Calculated properties

[r2SCAN+rVV10] polar Pca2₁ phase of HfO2 with 12.5 cat.% Ti, lattice-matched to the polar phase's (111) plane under 0% biaxial strain, own minimum-energy orientation, cation disorder from a single Hf28Ti4O64 SQS: CN_eff(Ti) = 6.1, average bond length of Ti = 2.021 Å, CN_eff(Hf) = 6.8, average bond length of Hf = 2.126 Å, CN_eff(O) = 3.4, average bond length of O = 2.109 Å